Simulation summary

Task: estimate the vdW-DF3-opt1 result for Bi2SbTe3 in P-3m1 (-3% uniaxial strain along [0001]).
Answer: strain energy Es 3.685 meV/atom and longitudinal stress in uniaxial tension (+) or compression (−) -1.115 GPa

Task: estimate the r2SCAN+D3(BJ) result for ordered Zr0.5Ti0.5Te3 in P-1.
Answer: E_form -0.70 eV atom⁻¹